Simulation summary

r2SCAN+rVV10 gives the 197Au Mössbauer spectrum of AuAgCs4As2 (space group C2/m) an Au quadrupole splitting of -5.58 mm/s, a principal EFG component Vzz at the Au site of -52.6 ×10²¹ V/m² and a η of the EFG at Au of 0.01.
r²SCAN predicts that the 193Ir Mössbauer spectrum of IrNiY2B2N2 (space group P-4m2) has an Ir quadrupole splitting of 2.76 mm/s, a principal EFG component Vzz at the Ir site of 17.9 ×10²¹ V/m² and a η of the EFG at Ir of 0.00.
r²SCAN predicts that the 193Ir Mössbauer spectrum of Th2IrAs2 (space group P63/mmc) has an Ir quadrupole splitting of 5.10 mm/s, a principal EFG component Vzz at the Ir site of 33.1 ×10²¹ V/m² and a η of the EFG at Ir of 0.00.
r²SCAN predicts that the 193Ir Mössbauer spectrum of IrMn3Ti4 (space group Pmmm) has an Ir quadrupole splitting of 2.39 mm/s, a principal EFG component Vzz at the Ir site of 15.5 ×10²¹ V/m² and a η of the EFG at Ir of 0.00.
r²SCAN predicts that the 193Ir Mössbauer spectrum of Ir6Y2B (space group Fm-3m) has an Ir quadrupole splitting of -1.49 mm/s, a principal EFG component Vzz at the Ir site of -9.67 ×10²¹ V/m² and a η of the EFG at Ir of 0.00.
r2SCAN+rVV10 gives the 197Au Mössbauer spectrum of Bi2AuCa (space group P4/nmm) an Au quadrupole splitting of -0.22 mm/s, a principal EFG component Vzz at the Au site of -2.03 ×10²¹ V/m² and a η of the EFG at Au of 0.00.
r²SCAN gives the 197Au Mössbauer spectrum of In9Au4Mg11 (space group Cmmm) an Au quadrupole splitting of 1.00 mm/s, a principal EFG component Vzz at the Au site of 9.22 ×10²¹ V/m² and a η of the EFG at Au of 0.41.
r²SCAN gives the 193Ir Mössbauer spectrum of SrIr4In2Ge4 (space group I-42m) an Ir quadrupole splitting of -2.48 mm/s, a principal EFG component Vzz at the Ir site of -16.0 ×10²¹ V/m² and a η of the EFG at Ir of 0.11.
r2SCAN+rVV10 gives the 197Au Mössbauer spectrum of AuLaCaTe3 (space group P2_1/m) an Au quadrupole splitting of 1.15 mm/s, a principal EFG component Vzz at the Au site of 10.6 ×10²¹ V/m² and a η of the EFG at Au of 0.40.
r²SCAN predicts that the 193Ir Mössbauer spectrum of IrZr3 (space group I-42m) has an Ir quadrupole splitting of 3.97 mm/s, a principal EFG component Vzz at the Ir site of 23.4 ×10²¹ V/m² and a η of the EFG at Ir of 0.79.
r²SCAN predicts that the 193Ir Mössbauer spectrum of AuIr2Nb2 (space group P4/mbm) has an Ir quadrupole splitting of 0.25 mm/s, a principal EFG component Vzz at the Ir site of 1.58 ×10²¹ V/m² and a η of the EFG at Ir of 0.19.
r²SCAN gives the 197Au Mössbauer spectrum of AuCu2Y2 (space group C2/m) an Au quadrupole splitting of -2.18 mm/s, a principal EFG component Vzz at the Au site of -18.3 ×10²¹ V/m² and a η of the EFG at Au of 0.89.